First-principles data

## ordered Ga₀.₈₇₅Al₀.₁₂₅As (F4̄3m, cubic), Ni_Al, alloy with an ordered atomic arrangement
r²SCAN with HSE06 band edges results
remark: this method missed its lab check on levels
ZPL of the conduction-band-to-defect transition (initial charge state 0): 0.98 eV

## ordered In₀.₂₅Al₀.₇₅As (P4̄3m, cubic), P_In, alloy with an ordered atomic arrangement
r²SCAN with HSE06 band edges results
zero-phonon line for hole capture in charge state 0: 1.20 eV
relaxation energy for hole capture in charge state 0: 0.15 eV
average phonon energy for hole capture in charge state 0: 31 meV
lower bound on the HR factor for hole capture at charge 0: 4.8
classical nonradiative hole-trapping barrier (defect charge 0 before capture): 1.86 eV
spectral width of the emission at room temperature (h⁺ capture, initial q = 0): 0.22 eV

## ordered AlSb₀.₁₂₅As₀.₈₇₅ (F4̄3m, cubic), O_Sb, alloy with an ordered atomic arrangement
DD-RSH-CAM results
remark: a charge may not be stable; this method missed its lab check on levels
zero-phonon line for hole capture in charge state 0: 1.15 eV
relaxation energy for hole capture in charge state 0: 0.46 eV
average phonon energy for hole capture in charge state 0: 31 meV
lower bound on the HR factor for hole capture at charge 0: 14.6
classical nonradiative hole-trapping barrier (defect charge 0 before capture): 0.26 eV
emission peak energy for radiative hole capture in charge state 0: 0.69 eV

## sphalerite (SZn), Nᵢ
HSE06 results
remark: a lower state may be missing; this method missed its lab check on levels
ZPL of the conduction-band-to-defect transition (initial charge state +1): 2.26 eV
reorganisation energy λ for electron capture by a centre of charge +1: 0.68 eV
average vibrational quantum for electron capture by a centre of charge +1: 64 meV
classical barrier height Eb for radiationless electron capture at defect charge +1: 0.91 eV
photoluminescence peak energy for radiative recombination of a conduction-band electron with the defect in charge state +1: 1.58 eV
photoluminescence linewidth at room temperature for recombination of a conduction-band electron with the defect in charge state +1: 0.53 eV

## alpha-Bi₂Se₃, Ti_Bi
HSE06 results
remark: this method missed its lab check on levels
zero-phonon line for hole capture in charge state 0: 0.54 eV
relaxation energy for hole capture in charge state 0: 0.29 eV
average phonon energy for hole capture in charge state 0: 20 meV
lower bound on the HR factor for hole capture at charge 0: 14.8
classical nonradiative hole-trapping barrier (defect charge 0 before capture): 0.05 eV

## ordered Mg₀.₅Zn₀.₅O (Pmc2₁, orthorhombic), Ce_Zn, alloy with an ordered atomic arrangement
DD-RSH-CAM results
remark: not checked against measurements
zero-phonon line for hole capture in charge state +1: 3.10 eV
relaxation energy for hole capture in charge state +1: 1.34 eV
average phonon energy for hole capture in charge state +1: 72 meV
lower bound on the HR factor for hole capture at charge +1: 18.6
classical nonradiative hole-trapping barrier (defect charge +1 before capture): 0.57 eV
emission peak energy for radiative hole capture in charge state +1: 1.75 eV

## luzonite Ga₀.₇₅Al₀.₂₅As (P4̄3m, cubic), Ru_Ga, alloy with an ordered atomic arrangement
HSE06 results
ZPL of the conduction-band-to-defect transition (initial charge state +1): 0.96 eV
reorganisation energy λ for electron capture by a centre of charge +1: 0.18 eV
average vibrational quantum for electron capture by a centre of charge +1: 22 meV
Huang–Rhys factor S (lower bound, electron capture, q = +1): 8.2
classical barrier height Eb for radiationless electron capture at defect charge +1: 0.84 eV
photoluminescence peak energy for radiative recombination of a conduction-band electron with the defect in charge state +1: 0.78 eV

## InAl3P4 (P-43m), Ba on In's site, an ordered alloy
r²SCAN with HSE06 band edges results
remark: this method missed its lab check on levels
ZPL of the conduction-band-to-defect transition (initial charge state 0): 1.28 eV
reorganisation energy λ for electron capture by a centre of charge 0: 0.33 eV
average vibrational quantum for electron capture by a centre of charge 0: 24 meV
classical barrier height Eb for radiationless electron capture at defect charge 0: 0.69 eV
photoluminescence linewidth at room temperature for recombination of a conduction-band electron with the defect in charge state 0: 0.32 eV

## rhombohedral BaO₃Ti, Taᵢ
HSE06 results
remark: a lower state may be missing; an unsure finite-size correction; the guest may have taken a host atom's site; this method missed its lab check on levels
ZPL of the conduction-band-to-defect transition (initial charge state +5): 2.53 eV
reorganisation energy λ for electron capture by a centre of charge +5: 1.56 eV
average vibrational quantum for electron capture by a centre of charge +5: 46 meV
classical barrier height Eb for radiationless electron capture at defect charge +5: 0.15 eV
photoluminescence peak energy for radiative recombination of a conduction-band electron with the defect in charge state +5: 0.97 eV
photoluminescence linewidth at room temperature for recombination of a conduction-band electron with the defect in charge state +5: 0.75 eV

## Al4Sb3As (P-43m), Ta on Al's site, an ordered alloy
r²SCAN+rVV10 with HSE06 band edges results
ZPL of the conduction-band-to-defect transition (initial charge state +1): 0.86 eV
reorganisation energy λ for electron capture by a centre of charge +1: 0.08 eV
photoluminescence linewidth at room temperature for recombination of a conduction-band electron with the defect in charge state +1: 0.15 eV

## 2H-MoTe₂, Rh_Mo
HSE06 results
zero-phonon line for hole capture in charge state -1: 0.71 eV

## rock-salt PbSe, Tiᵢ
r²SCAN+rVV10 with HSE06 band edges results
remark: a lower state may be missing; a charge may not be stable; this method missed its lab check on levels
zero-phonon line for hole capture in charge state +3: 0.54 eV
relaxation energy for hole capture in charge state +3: 0.24 eV
average phonon energy for hole capture in charge state +3: 18 meV
lower bound on the HR factor for hole capture at charge +3: 13.3
classical nonradiative hole-trapping barrier (defect charge +3 before capture): 0.09 eV
spectral width of the emission at room temperature (h⁺ capture, initial q = +3): 0.27 eV